First-principles data

At the PET-OMat-S (machine-learned potential) level, tetragonal Sr2AuPd3Ga4 in P-4m2 shows a bulk modulus K of 73 GPa. According to PBEsol, Na2LiRhH6 in P-3m1 has a bulk modulus K of 20 GPa.